crystal	system	functional	remark	vertical level above valence band of monoclinic HfO2 (charge -1 to 0) [eV]	relaxation energy after the vertical transition (charge -1 to 0) [eV]	mass-weighted displacement ΔQ between the charge states (0/-1) [amu^½ Å]
interstitial H near the monoclinic HfO2(001)/amorphous SiO2 interface	0.5 Å inside a-SiO2 from interface 1, coordinated by 1 O (q = +1) or 2 Hf (q = -1)	hybrid DFT (HSE06)	one site in one model; a metastable level; the H stays a proton, with its electrons on the stack's own atoms; its depth differs with its charge; this method missed its lab check; includes rebonding	0.70	2.52	6.1